First-principles data

| formula | space group | theory | remark | energy of mixing from LaPd5 and LaPt5 in the P6/mmm structure [meV/atom] |
|---|---|---|---|---|
| orthorhombic LaPd2Pt3 | No. 65 | PBE | doubtful: it includes the strain energy of another functional's geometry | 8.648 |